Computed values

compound, symmetry, functional, electron band mass [m₀]
ZrIrSb, F-43m, DFT (PBEsol), 0.40